First-principles data

PBEsol+DMFT predicts that the neutral point defect V_Nb (next to 3 Al, 12 Fe and 1 Ta) in TaNb₂Fe₈Al (space group P3m1) (36-atom cell) has a largest long-lived d-shell local moment in the paramagnetic state of 1.048 μB and a maximum instantaneous local moment of a d shell of 2.076 μB.

PBEsol+DMFT predicts that ScTiIr (space group P31m) has a largest long-lived d-shell local moment in the paramagnetic state of 0.205 μB and a maximum instantaneous local moment of a d shell of 1.621 μB.

PBEsol+DMFT gives a neutral Ru vacancy in BaY3Ru (space group P63/mmc) (30-atom cell) a largest long-lived d-shell local moment in the paramagnetic state of 0.042 μB and a maximum instantaneous local moment of a d shell of 1.444 μB.

PBEsol+DMFT predicts that the (001) ScTiP surface (space group P4/nmm) (14.1 Å film) has a largest long-lived d-shell local moment in the paramagnetic state of 0.153 μB, a maximum instantaneous local moment of a d shell of 1.643 μB and a quasi-particle mass in units of the bare band mass of 1.101.

PBEsol+DMFT predicts that the (100) RhPt₂Zn surface (space group I4/mmm) (7.7 Å film) has a largest long-lived d-shell local moment in the paramagnetic state of 0.262 μB, a maximum instantaneous local moment of a d shell of 1.256 μB and a quasi-particle mass in units of the bare band mass of 1.190.

PBEsol+DMFT gives the point defect Pt_Fe in CaMnFeSi₂ (space group I-4m2) (1 in 5) a largest long-lived d-shell local moment in the paramagnetic state of 2.342 μB and a maximum instantaneous local moment of a d shell of 2.824 μB.

PBEsol+DMFT predicts that F substituting for O in Ba2ZrRuO6 (space group I4/mmm) (1 in 18) has a largest long-lived d-shell local moment in the paramagnetic state of 1.728 μB and a maximum instantaneous local moment of a d shell of 2.071 μB.

PBEsol+DMFT gives Co₃Cu (space group Pmmn) a largest long-lived d-shell local moment in the paramagnetic state of 1.037 μB, a maximum instantaneous local moment of a d shell of 1.667 μB and a quasi-particle mass in units of the bare band mass of 2.875.

PBEsol+DMFT gives the point defect Nb_Ta (next to 1 S and 5 Se) in TaWSSe₃ (space group Cm) (1 in 4) a largest long-lived d-shell local moment in the paramagnetic state of 0.260 μB and a maximum instantaneous local moment of a d shell of 1.710 μB.

PBEsol+DMFT gives the (100) surface of ZrTiAs (space group I4/mmm) (3.7 Å film) a largest long-lived d-shell local moment in the paramagnetic state of 0.661 μB, a maximum instantaneous local moment of a d shell of 1.767 μB and a quasi-particle mass in units of the bare band mass of 1.263.

PBEsol+DMFT gives the (100) La₃Fe₂B₂N₃ surface (space group I4/mmm) (3.6 Å film) a largest long-lived d-shell local moment in the paramagnetic state of 3.358 μB and a maximum instantaneous local moment of a d shell of 3.522 μB.

PBEsol+DMFT gives the (100) CuClI surface (space group P-1) (8.1 Å film) a largest long-lived d-shell local moment in the paramagnetic state of 0.018 μB and a maximum instantaneous local moment of a d shell of 0.288 μB.

PBEsol+DMFT gives MoTlO4 (space group Cmmm) a largest long-lived d-shell local moment in the paramagnetic state of 0.879 μB and a maximum instantaneous local moment of a d shell of 1.659 μB.

PBEsol+DMFT gives CoPtNi2Al4 (space group P4mm) a largest long-lived d-shell local moment in the paramagnetic state of 0.286 μB, a maximum instantaneous local moment of a d shell of 1.318 μB and a quasi-particle mass in units of the bare band mass of 1.336.

PBEsol+DMFT predicts that W substituting for V (next to 6 S) in MoVS3Se (space group P3m1) (1 in 6) has a largest long-lived d-shell local moment in the paramagnetic state of 0.556 μB and a maximum instantaneous local moment of a d shell of 1.856 μB.

PBEsol+DMFT predicts that a neutral Mn-on-Co antisite (site 1 of 2) in MnCo3Al4 (space group P4/mmm) (32-atom cell) has a largest long-lived d-shell local moment in the paramagnetic state of 2.274 μB and a maximum instantaneous local moment of a d shell of 2.772 μB.

PBEsol+DMFT gives Ag substituting for Mg in Mg2InCr3S8 (space group R-3m) (1 in 4) (remark: not the ground state) a largest long-lived d-shell local moment in the paramagnetic state of 3.136 μB and a maximum instantaneous local moment of a d shell of 3.341 μB.

PBEsol+DMFT predicts that MnPd₂O₆ (space group P-31m) has a largest long-lived d-shell local moment in the paramagnetic state of 2.939 μB and a maximum instantaneous local moment of a d shell of 3.136 μB.

PBEsol+DMFT gives the point defect H_O (site 3 of 4) in Ag₂CuAsO₄ (space group P1) (1 in 16) a largest long-lived d-shell local moment in the paramagnetic state of 0.940 μB and a maximum instantaneous local moment of a d shell of 0.988 μB.

PBEsol+DMFT predicts that monoclinic La₂CoMnO₆ has a largest long-lived d-shell local moment in the paramagnetic state of 2.960 μB and a maximum instantaneous local moment of a d shell of 3.148 μB.

PBEsol+DMFT predicts that Ta₂VFe (space group P4/mmm) has a largest long-lived d-shell local moment in the paramagnetic state of 0.355 μB and a maximum instantaneous local moment of a d shell of 1.848 μB.

PBEsol+DMFT gives the point defect Cl_Se in RuAsSe (space group P2₁/c) (1 in 12) a largest long-lived d-shell local moment in the paramagnetic state of 0.239 μB and a maximum instantaneous local moment of a d shell of 1.422 μB.

PBEsol+DMFT gives HfNbMn₂ (space group Fm-3m) a largest long-lived d-shell local moment in the paramagnetic state of 0.292 μB, a maximum instantaneous local moment of a d shell of 1.882 μB and a quasi-particle mass in units of the bare band mass of 1.370.

PBEsol+DMFT gives TiCo₄Ni₄ (space group I4/mmm) a largest long-lived d-shell local moment in the paramagnetic state of 0.724 μB, a maximum instantaneous local moment of a d shell of 1.609 μB and a quasi-particle mass in units of the bare band mass of 2.061.